{"compound": "am-InGaZnO4", "system": "O atom (neighbours Zn at 1.94 Å (which has 5 O), Ga at 1.95 Å (5 O), Ga at 2.02 Å (5 O), Zn at 2.08 Å (5 O)), defect-free, quenched sample 6, 1 eV broadening, energy scale calibrated to ZnO's measured peak", "method": "r2SCAN with half a core hole", "remark": "such values missed their lab check; a learned potential made the glass", "onset of the O K-edge absorption (where the cross-section reaches 0.25 Mb) [eV]": 532.63, "centroid of the O K-edge absorption (over 528 to 548 eV) [eV]": 539.51, "peak energy of the O K-edge absorption (1st of 2 peaks) [eV]": 535.1, "peak energy of the O K-edge absorption (2nd of 2 peaks) [eV]": 541.3}